| Crystal | Space group | System | Functional | Remark | On-site force constant of Y (softest direction) [eV/Å²] | On-site force constant of Y (intermediate direction) [eV/Å²] | On-site force constant of Y (stiffest direction) [eV/Å²] |
|---|---|---|---|---|---|---|---|
| 4H-SiC | - | substitutional yttrium impurity at the carbon site (Y_C), 4H phase, Y displaced from the quasi-cubic C site on relaxation, +2 charge state with 1 unpaired spin | HSE06 | from a small supercell, whose images affect the defect strongly | 9.4 | 19.4 | 40.3 |
| zinc indium gallium oxide ZnInGaO4 | R3m, #160 | substitutional yttrium impurity at the zinc site (Y_Zn), ordered structure, +1 charge state | r2SCAN | - | 18.2 | 18.2 | 22.1 |